First-principles data

## GeSiN2O in Cc
DFT-PBEsol results
volume: 13 Å³ per atom

## ordered Sc0.5Al0.5N in R-3m, No. 166, (0001)-plane biaxial strain: +2%
DFT-PBE results
hole mass (harmonic mean over directions): 0.452 m_e
energy relative to the unstrained cell: 12.86 meV/atom
mean in-plane stress, positive in tension: 9.858 GPa

## SiGe in Pm
optB86b-vdW results
remark: doubtful: it includes the strain energy of another functional's geometry
formation energy: 0.0 eV per atom

## Pt2AlCu9 in P4/mmm, No. 123
MACE-MPA-0 (machine-learned potential) results
elastic constant C44: 85.96 GPa

## cubic PbTiO3 in Pm-3m
DFT-PBE results
lattice constant a: 3.967 Å
density: 8.059 g/cm³
mean distance to the nearest neighbour: 2.148 Å
shortest distance from Pb to its first shell of neighbours: 2.805 Å
longest distance from Pb to its first shell of neighbours: 2.805 Å
expt.: a = 3.96 Å (cubic perovskite); PbTiO3 (P4mm): density 7.9 g/cm³ (single crystal)

## ordered Ge0.375Si0.625 in Amm2, No. 38
DFT-PBEsol results
hole mass (harmonic mean over directions): 0.167 m_e

## TiMo3Ru4 in Cmmm
PET-OMat-S (machine-learned potential) results
lowest optical phonon at the zone centre (negative if imaginary): 92.12 cm⁻¹

## Hf5ZrCN5 in Cm
DFT-PBE results
density of states within about 0.4 eV of the Fermi level: 0.284 states/eV per atom